r2SCAN+rVV10 predicts that AsInTe3 [P21/m] has a calculated density of 6.30 g cm⁻³, a signed distance to the hull of all other phases (positive above) of 25 meV per atom and an E_coh per atom of 2.82 eV atom⁻¹.

r2SCAN+U gives MgNi4O8 [R-3m] a V/N of 10.3 Å3/atom.

HSEsol predicts that zinc-blende InAs [F-43m] has a formation energy per atom of -0.34 eV atom⁻¹. In experiments on it, the formation enthalpy is -58.6 kJ/mol (298 K).

HSE06 gives AgAs2Ga3Se2 [P-4m2] a formation energy per atom of -0.50 eV atom⁻¹.